Within r2SCAN, scandium antimonide (ScSb) [P6_3/mmc, hexagonal] (pressure: 2 GPa) is found to have a resistivity times mean free path, ρλ (in the basal plane) of 46.77 10⁻¹⁶ Ω m² and a resistivity times mean free path, ρλ (along c) of 69.61 10⁻¹⁶ Ω m².